DFT results

| Formula | Case | Theory | Remark | E_seg at the most stable site (reference: most stable site in bulk Ru, negative = bound) [eV] |
|---|---|---|---|---|
| W guest atoms at the symmetric (20-21)[1-210] tilt boundary of hcp Ru | with 1.39 solute atoms per square nanometre | PBEsol | the same calculation in r2SCAN missed its lab check | -0.24 |